Compound; Space group; Case; Theory; Remark; Result
BaMgAg2Al2; P-3m1, No. 164; -; DFT-r2SCAN; -; "density 4.957 g/cm³; mean distance to the nearest neighbour 2.860 Å; lattice constant a 4.562 Å; lattice constant c 8.014 Å; mean distance from the Ag site to its 7 nearest neighbours 2.793 Å"
Mg3Be3Se4Te2; P3m1, No. 156; -; DFT-PBEsol; doubtful; static dielectric constant 8.8
Lu3InS6; R3; -; SCAN+rVV10; -; formation energy -1.92 eV per atom
AgGaAl5; P4/mmm; -; LAK; -; volume 18.0 Å³ per atom
SnPtO4; P2/m, No. 10; -; r2SCAN-L; -; volume 11.7 Å³ per atom
B2 RuAl; Pm-3m; -1.5% biaxial strain in the (110) plane; DFT-HSE06; without LO-TO splitting; highest zone-center phonon 349 cm⁻¹
Ca2Co3Au; R-3m; -; WC; -; volume 16.3 Å³ per atom
BaNiZnF6; P312; -; DFT-HSE06; -; lowest optical phonon at the zone centre (negative if imaginary) 82.31 cm⁻¹
MgCu5; P6/mmm, No. 191; -; WC; -; volume 13.6 Å³ per atom
Au2InSn; Pm, No. 6; -; DFT (LDA); -; "density of states within about 0.2 eV of the Fermi level 0.339 states/eV per atom; mean Fermi velocity 10.10 10⁵ m/s"
Mg2ZrGeN4; Pmn21; -; DFT (LDA); -; formation energy -1.18 eV per atom
Ta4V3; P6/mmm, No. 191; -; DFT-HSE06; -; bulk modulus 213 GPa
CrP; I4_1md, No. 109; -; DFT-HSE06; -; calculated band gap 0.00 eV
WMoGe2Si2; Cm; -; optB88-vdW; doubtful: it includes the strain energy of another functional's geometry; formation energy -0.08 eV per atom
HfGe2; P6_222, No. 180; at the lattice parameters of TaGe2; DFT-r2SCAN; -; lowest optical phonon at the zone centre (negative if imaginary) 90.80 cm⁻¹
ordered Cd0.125Zn0.875S0.625Se0.375; P3m1, No. 156; -; DFT-PBEsol; -; lowest optical phonon at the zone centre (negative if imaginary) 25.12 cm⁻¹